PBEsol gives the (001) SnO2 surface [Fd-3m] (film 6.7 angstroms in thickness) a surface formation energy of 0.94 J m⁻².

PBEsol predicts that the (101) Ti5In4Al surface [P4/mmm] (film 8.7 angstroms in thickness) has a surface formation energy of 1.73 J m⁻².

LDA predicts that the (11-20) YGaGe surface [P3m1] (film 10.3 angstroms in thickness) (remark: doubtful: it includes the strain energy of another functional's geometry) has a surface formation energy of 1.25 J m⁻².

HSE06 predicts that the (110) NiBi2 surface [Pa-3] (film 9.2 angstroms in thickness) (remark: doubtful: it includes the strain energy of another functional's geometry) has a surface formation energy of 0.53 J m⁻².